Calculated properties

- GaN, tungsten in an interstitial position (W(i)), net spin 2 μB at charge +2 and 1 μB at charge +1, in a metastable form at charge +1: DFT-r2SCAN (remark: such values missed their lab check) structural relaxation energy of the q = +2 state from the atomic positions of the q = +1 state 0.54 eV, mean number of phonons emitted (Huang–Rhys factor) on relaxing in charge state +2 from the charge +1 geometry 17, effective mode energy in charge state +2, one-dimensional +2/+1 configuration coordinate 25 meV, effective mode energy in charge state +1, one-dimensional +2/+1 configuration coordinate 24 meV, luminescence band width at 0 K for capture of a hole by the defect with charge +1 0.36 eV
- alpha-quartz SiO2 in P3221, Hf on Si's site next to a vacancy of O, net spin 0 μB at charge +2 and 1 μB at charge +1, in a metastable form at charge +1: HISS (remark: it has rearranged away from the named sites; one charge is never the lowest (negative U); an unsure charge correction; such values missed their lab check) structural relaxation energy of the q = +2 state from the atomic positions of the q = +1 state 1.44 eV, structural relaxation energy of the q = +1 state from the atomic positions of the q = +2 state 2.35 eV
- cubic diamond (C), mercury on a lattice site (Hg(C)), net spin 3 μB at charge +1 and 2 μB at charge 0: HISS (remark: the spin is unsure; such values missed their lab check) structural relaxation energy of the q = +1 state from the atomic positions of the q = 0 state 0.16 eV, mean number of phonons emitted (Huang–Rhys factor) on relaxing in charge state +1 from the charge 0 geometry 4.1, effective mode energy in charge state +1, one-dimensional +1/0 configuration coordinate 38 meV, structural relaxation energy of the q = 0 state from the atomic positions of the q = +1 state 0.16 eV, mean number of phonons emitted (Huang–Rhys factor) on relaxing in charge state 0 from the charge +1 geometry 4.0, effective mode energy in charge state 0, one-dimensional +1/0 configuration coordinate 39 meV
- InGaZnO4 in P2/m, vacancy of O, with its cations ordered, on the O site with 1 Ga + 3 In neighbours at a mean 2.15 Å, net spin 0 μB at charge +2 and 1 μB at charge +1, in a metastable form at charge +1: DD-r²SCAN (remark: one charge is never the lowest (negative U); such values missed their lab check) structural relaxation energy of the q = +2 state from the atomic positions of the q = +1 state 1.06 eV, mean number of phonons emitted (Huang–Rhys factor) on relaxing in charge state +2 from the charge +1 geometry 41, effective mode energy in charge state +2, one-dimensional +2/+1 configuration coordinate 22 meV, effective mode energy in charge state +1, one-dimensional +2/+1 configuration coordinate 20 meV, luminescence band width at 0 K for capture of a hole by the defect with charge +1 0.45 eV
- monoclinic ZrO2, sulfur substituting for oxygen (S(O)), on the O site with 3 Zr neighbours at a mean 2.09 Å, net spin 0 μB at charge +6 and 1 μB at charge +5, in a metastable form at charge +5: HISS (remark: it has rearranged away from the named sites; one charge is never the lowest (negative U); an unsure charge correction; such values missed their lab check) structural relaxation energy of the q = +6 state from the atomic positions of the q = +5 state 1.07 eV, mean number of phonons emitted (Huang–Rhys factor) on relaxing in charge state +6 from the charge +5 geometry 21, effective mode energy in charge state +6, one-dimensional +6/+5 configuration coordinate 43 meV, structural relaxation energy of the q = +5 state from the atomic positions of the q = +6 state 0.87 eV, mean number of phonons emitted (Huang–Rhys factor) on relaxing in charge state +5 from the charge +6 geometry 18, effective mode energy in charge state +5, one-dimensional +6/+5 configuration coordinate 41 meV
- Si, cadmium in an interstitial position (Cd(i)), net spin 1 μB at charge +1 and 0 μB at charge 0, in a metastable form at charge +1: DFT-r2SCAN (remark: one charge is never the lowest (negative U); one charge would lose its carrier to a band; from an extrapolated curve; such values missed their lab check) structural relaxation energy of the q = +1 state from the atomic positions of the q = 0 state 0.20 eV
- sapphire (Al2O3), chromium substituting for aluminum (Cr(Al)), net spin 4 μB at charge -1 and 5 μB at charge -2: DFT-r2SCAN (remark: from an extrapolated curve; such values missed their lab check) structural relaxation energy of the q = -2 state from the atomic positions of the q = -1 state 1.65 eV, mean number of phonons emitted (Huang–Rhys factor) on relaxing in charge state -2 from the charge -1 geometry 46
- 4H-SiC, nitrogen–hydrogen complex (N(C)–H(i)), on the quasi-cubic site of C, net spin 1 μB at charge +1 and 0 μB at charge 0: DD-r²SCAN (remark: one charge is never the lowest (negative U); such values missed their lab check) structural relaxation energy of the q = +1 state from the atomic positions of the q = 0 state 0.67 eV, mean number of phonons emitted (Huang–Rhys factor) on relaxing in charge state +1 from the charge 0 geometry 10, effective mode energy in charge state +1, one-dimensional +1/0 configuration coordinate 60 meV, structural relaxation energy of the q = 0 state from the atomic positions of the q = +1 state 0.89 eV, mean number of phonons emitted (Huang–Rhys factor) on relaxing in charge state 0 from the charge +1 geometry 11, effective mode energy in charge state 0, one-dimensional +1/0 configuration coordinate 75 meV
- ferroelectric orthorhombic HfO2, hydrogen in an interstitial position (H(i)), net spin 1 μB at charge 0 and 0 μB at charge -1, in a metastable form at charge 0: DFT-r2SCAN (remark: one charge is never the lowest (negative U); such values missed their lab check) structural relaxation energy of the q = 0 state from the atomic positions of the q = -1 state 1.64 eV, mean number of phonons emitted (Huang–Rhys factor) on relaxing in charge state 0 from the charge -1 geometry 61, effective mode energy in charge state 0, one-dimensional 0/-1 configuration coordinate 24 meV, structural relaxation energy of the q = -1 state from the atomic positions of the q = 0 state 2.27 eV, mean number of phonons emitted (Huang–Rhys factor) on relaxing in charge state -1 from the charge 0 geometry 70, effective mode energy in charge state -1, one-dimensional 0/-1 configuration coordinate 30 meV
- beta-Si3N4, osmium substituting for silicon (Os(Si)), net spin 1 μB at charge -1 and 0 μB at charge -2, in a metastable form at charge -1: HISS (remark: one charge is never the lowest (negative U); the spin is unsure; such values missed their lab check) structural relaxation energy of the q = -1 state from the atomic positions of the q = -2 state 0.84 eV, mean number of phonons emitted (Huang–Rhys factor) on relaxing in charge state -1 from the charge -2 geometry 22, effective mode energy in charge state -1, one-dimensional -1/-2 configuration coordinate 31 meV, structural relaxation energy of the q = -2 state from the atomic positions of the q = -1 state 0.87 eV, mean number of phonons emitted (Huang–Rhys factor) on relaxing in charge state -2 from the charge -1 geometry 22, effective mode energy in charge state -2, one-dimensional -1/-2 configuration coordinate 32 meV
- AlN, germanium substituting for nitrogen (Ge(N)), net spin 2 μB at charge +1 and 1 μB at charge 0: DFT-r2SCAN (remark: such values missed their lab check) structural relaxation energy of the q = +1 state from the atomic positions of the q = 0 state 0.71 eV, mean number of phonons emitted (Huang–Rhys factor) on relaxing in charge state +1 from the charge 0 geometry 15, effective mode energy in charge state +1, one-dimensional +1/0 configuration coordinate 38 meV, structural relaxation energy of the q = 0 state from the atomic positions of the q = +1 state 0.78 eV, mean number of phonons emitted (Huang–Rhys factor) on relaxing in charge state 0 from the charge +1 geometry 15, effective mode energy in charge state 0, one-dimensional +1/0 configuration coordinate 43 meV
- zinc-blende InP in F-43m, interstitial Ta: DFT-HSE06 (remark: a lower state may be missing; a charge may not be stable; unreliable, as a larger cell changes the relaxation energy greatly; this method missed its lab check on levels) relaxation energy for electron capture in charge state +3 0.20 eV, mean phonon energy ħω for electron capture at q = +3 26 meV
- zinc-blende SiGe, cadmium substituting for silicon (Cd(Si)), an ordered alloy, net spin 1 μB at charge -1 and 0 μB at charge -2: DD-r²SCAN (remark: such values missed their lab check) structural relaxation energy of the q = -1 state from the atomic positions of the q = -2 state 0.08 eV, mean number of phonons emitted (Huang–Rhys factor) on relaxing in charge state -1 from the charge -2 geometry 4.3, effective mode energy in charge state -1, one-dimensional -1/-2 configuration coordinate 18 meV, structural relaxation energy of the q = -2 state from the atomic positions of the q = -1 state 0.13 eV, mean number of phonons emitted (Huang–Rhys factor) on relaxing in charge state -2 from the charge -1 geometry 6.4, effective mode energy in charge state -2, one-dimensional -1/-2 configuration coordinate 21 meV
- sinoite (Si2N2O), vacant silicon site (Va(Si)), net spin 0 μB at charge -2 and 1 μB at charge -3, in a metastable form at charge -3: DFT-HSE06 (remark: a lower electronic state was found; such values missed their lab check) structural relaxation energy of the q = -2 state from the atomic positions of the q = -3 state 2.52 eV, structural relaxation energy of the q = -3 state from the atomic positions of the q = -2 state 3.47 eV
- monoclinic Ga2O3, vacancy–hydrogen complex (Va(O)–H(i)), on the O site with 4 Ga neighbours at a mean 2.01 Å, net spin 0 μB at charge +3 and 1 μB at charge +2, in a metastable form at charge +2: DFT-HSE06 (remark: one charge is never the lowest (negative U); the pair isn't bound at some charges; from an extrapolated curve; such values missed their lab check) structural relaxation energy of the q = +2 state from the atomic positions of the q = +3 state 0.91 eV, mean number of phonons emitted (Huang–Rhys factor) on relaxing in charge state +2 from the charge +3 geometry 22
- cubic BAs in F-43m, vacancy of B, net spin 2 μB at charge -1 and 1 μB at charge -2: DD-r²SCAN (remark: the spin is unsure; such values missed their lab check) structural relaxation energy of the q = -1 state from the atomic positions of the q = -2 state 0.18 eV, mean number of phonons emitted (Huang–Rhys factor) on relaxing in charge state -1 from the charge -2 geometry 9.0, effective mode energy in charge state -1, one-dimensional -1/-2 configuration coordinate 20 meV, structural relaxation energy of the q = -2 state from the atomic positions of the q = -1 state 0.12 eV, mean number of phonons emitted (Huang–Rhys factor) on relaxing in charge state -2 from the charge -1 geometry 6.9, effective mode energy in charge state -2, one-dimensional -1/-2 configuration coordinate 17 meV